Compound  Symmetry  System  Method  Remark  Computed band gap [eV]  experimental value
CaFAt  P4/nmm  -  HSEsol  -  3.8  -
CsRbCa2Sb2  P4mm  -  HISS+SOC  -  2.3  -
CdSe  Fm-3m  -  HSE06  -  0.3  CdSe (hexagonal, P63mc): band gap = 1.8 eV
W3Mo5  P4/mmm  on the lattice of W3Cr5  PBEsol  -  0.0  -
KCaCO3F  P-6m2, No. 187  -  evGW0@r2SCAN  -  7.4  -
Ca2Al3  Immm, No. 71  -  SOGGA  -  0.0  -
CdInGaSe2Te2  C2, No. 5  pressure: 2 GPa  r²SCAN  -  1.5  -
SrIrGe2  R-3m, No. 166  biaxial ε∥ = +0.75%, (0001) plane  PBEsol  -  0.0  -
Zn3PI3  Pm  -3.6% uniaxial strain along [100], other dimensions held  HSE06  -  3.0  -
ScMn5  F-43m  -  HSE06  not the ground state  0.0  -
WPt5  P-62m, No. 189  [1-100] axis strained uniaxially by +2%  OFR2  -  0.0  -
LaYMo2N6  Pm  -2.4% uniaxial strain along [001]  r²SCAN  -  1.6  -